Calculated properties

Task: estimate the HSE06 result for the (101) surface of Sc4ZrAg [P4/mmm] (9.3 Å film).
Answer: density of states within about 0.2 eV of the Fermi level 0.713 states/eV per atom

Task: estimate the r²SCAN+D3(BJ)+SOC result for Nb₅Ta₂ [I4/mmm, no. 139].
Answer: density of states within about 0.2 eV of the Fermi level 1.422 states/eV per atom

Q: What does PBEsol give for the (010) face of Co₂FeB [Pnma, no. 62] (9.8 Å thick layer)?
A: The density of states within about 0.2 eV of the Fermi level is 1.027 states/eV per atom, the spin polarisation near the Fermi level is -54.10 % and the largest spin moment on one atom is 2.287 μB.

Task: estimate the HSE06 result for CaZnPb [P63mc].
Answer: density of states within about 0.2 eV of the Fermi level 0.088 states/eV per atom

Q: What does r²SCAN+SOC give for the (101) surface of Pd4AuCu [P4/mmm] (10.7 Å film)?
A: The density of states within about 0.2 eV of the Fermi level is 1.201 states/eV per atom.

Q: What does PBEsol give for the (101̄0) face of Al₂Fe₃Ge [P6₃/mmc, no. 194] (8.4 Å thick layer)?
A: The density of states within about 0.2 eV of the Fermi level is 0.829 states/eV per atom, the spin polarisation near the Fermi level is -44.99 % and the largest spin moment on one atom is 2.159 μB.

Task: estimate the r²SCAN+D3(BJ)-ATM result for Y2ZnSn [P21/m].
Answer: density of states within about 0.2 eV of the Fermi level 0.886 states/eV per atom

Q: What does LDA give for the (110) face of Cu₅Rh₂ [C2/c, no. 15] (8.3 Å thick layer)?
A: The density of states within about 0.2 eV of the Fermi level is 1.159 states/eV per atom.